{"compound": "intermetallic Nb9Mo7", "space_group": "Pm-3m", "system": "Pb dopant on a Mo site (site 2 of 3), 1 in 14", "method": "HSE12", "density of electronic states g(E) within roughly 0.4 eV on either side of the Fermi level [states/eV per atom]": 0.570}
{"compound": "CaGeO3 wollastonite", "system": "Sr dopant on a Ca site (site 3 of 3), 1 in 6", "method": "r2SCAN+rVV10", "remark": "doubtful: it includes the strain energy of another functional's geometry", "substitutional energy [eV]": 0.14}